First-principles data

RPBE//rev-vdW-DF2 predicts that the reaction Ni(tmeda)Cl2* + SiCl3* → Ni(tmeda)Cl* + SiCl4* on Ni/Si-terminated NiSi(010) (axes b < a < c) (tmeda: tetramethylethylenediamine) (remark: may include a sideways shift of the top layer, which this method favours) has an energy barrier measured from the isolated adsorbed reactants of 1.73 eV.

RPBE//rev-vdW-DF2 gives the reaction Ru(CH2CHCH2)2(cod)* + O* → Ru(CH2CHCH2)2* + cyclo[CH(O)CH2CH2CHCHCH2CH2CH]* on Ru(0001) precovered with 7.5 O per nm² (1.59 nm² cell, cod: 1,5-cyclooctadiene) (remark: only an estimate, as no saddle converged) an energy barrier measured from the isolated adsorbed reactants of 4.11 eV.

RPBE//rev-vdW-DF2 gives the reaction Mo((CH3)3CN)2Cl2* + H* → Mo((CH3)3CN)2Cl* + HCl* on Mo(110) precovered with 11.4 H per nm² (1.75 nm² cell) (remark: only an estimate, as no saddle converged) an energy barrier measured from the isolated adsorbed reactants of 2.56 eV.

optB88-vdW//rev-vdW-DF2 gives Langmuir–Hinshelwood reaction of Rh(acac)* with O* to Rh* + CH3C(O)2CHC(CH3)O* on the Rh(100) facet (acac: acetylacetonate) (remark: the same calculation in rev-vdW-DF2 missed its lab check) an energy barrier measured from the isolated adsorbed reactants of 1.41 eV.

RPBE//rev-vdW-DF2 gives H2(ads) + F(ads) → HF(ads) + H(ads) on Hf/N-terminated HfN(100) (remark: freeing the products takes more than this barrier; only an estimate, as no saddle converged; a reactant or product has no intact minimum) an energy barrier measured from the isolated adsorbed reactants of 1.47 eV.

r2SCAN+rVV10//rev-vdW-DF2 gives the reaction Cu(acac)2* + H* → Cu(acac)* + Hacac* on Al/Cu-terminated η2-CuAl(001) (axes b < c < a) (Hacac: acetylacetone (enol), acac: acetylacetonate) (remark: the same calculation in rev-vdW-DF2 missed its lab check; the path's real top is probably higher; only an estimate, as no saddle converged) an energy barrier measured from the isolated adsorbed reactants of 1.74 eV.

rev-vdW-DF2 gives the reaction Ti(CH3)Cl3* + SiCl3* → Ti(CH3)Cl2* + SiCl4* on Si/Ti-terminated C54-TiSi2(131) (axes a < b < c) (remark: this method missed its lab check; the saddle has no imaginary mode on a rigid slab; the top lies below the separated reactants or products) an energy barrier measured from the isolated adsorbed reactants of 1.62 eV.

optB88-vdW//rev-vdW-DF2 gives the reaction Co(acac)2* + H* → Co(acac)* + Hacac* on Si-terminated CoSi2(111) precovered with 8.1 H per nm² (1.49 nm² cell, Hacac: acetylacetone (enol), acac: acetylacetonate) (remark: the same calculation in rev-vdW-DF2 missed its lab check on clean surfaces' barriers; the layer has a lower arrangement that the search missed; the barrier may be too high, as the path starts above the reactants' lowest state; DFT didn't follow the whole path) an energy barrier measured from the isolated adsorbed reactants of 1.32 eV.

optB88-vdW//rev-vdW-DF2 predicts that the reaction Ir(CH2CHCHCH2)* + O* → Ir* + CH2CHCH(CH2)O* on Ir(100) (remark: the same calculation in rev-vdW-DF2 missed its lab check; the saddle is only one stage's, and another may be higher; DFT didn't follow the whole path) has an energy barrier measured from the isolated adsorbed reactants of 1.74 eV.

r2SCAN+rVV10//rev-vdW-DF2 gives the formation of MoBr* and HBr* from MoBr2* and H* on Si-terminated MoSi2(10-11) (hexagonal phase) (remark: the same calculation in rev-vdW-DF2 missed its lab check) an energy barrier measured from the isolated adsorbed reactants of 1.51 eV.

r2SCAN+rVV10//rev-vdW-DF2 predicts that the reaction MoI4* + SiCl3* → MoI3* + SiCl3I* on Si-terminated Mo5Si3(110) (remark: the same calculation in rev-vdW-DF2 missed its lab check; only an estimate, as no saddle converged) has an energy barrier measured from the isolated adsorbed reactants of 2.91 eV.

rev-vdW-DF2 predicts that the reaction Pt(CH3)3(Cp)* + O* → Pt(cyclo[CCHCHCHCH])(CH3)3* + OH* on Pt(111) (remark: this method missed its lab check) has an energy barrier measured from the isolated adsorbed reactants of 0.88 eV.

r2SCAN+rVV10//rev-vdW-DF2 predicts that the reaction Ni(C2H5)Cl* + H* → NiCl* + C2H6* on Al-terminated NiAl(100) (remark: the same calculation in rev-vdW-DF2 missed its lab check) has an energy barrier measured from the isolated adsorbed reactants of 1.04 eV.

rev-vdW-DF2 gives the reaction of adsorbed Co(N,N'-dimethylacetamidinate) with adsorbed O to give an adsorbed Co adatom and adsorbed CH3NC(CH3)(O)NCH3 on Co(0001) (Me-amd: N,N'-dimethylacetamidinate) (remark: this method missed its lab check) an energy barrier measured from the isolated adsorbed reactants of 1.71 eV.